RPBE run on In diffusion in bulk fcc Ir (remark: the same calculation in r2SCAN missed its lab check) finished: relative energy of substitutional In, referenced to the most stable In state there = 0.00 eV, excess energy of the In_Ir–V_Ir defect complex over the most favorable In state there = 1.21 eV
PBEsol run on In diffusion in the Ru bulk (remark: the same calculation in r2SCAN missed its lab check) finished: relative energy of substitutional In, referenced to the most stable In state there = 0.00 eV, excess energy of the In_Ru–V_Ru defect complex over the most favorable In state there = 2.49 eV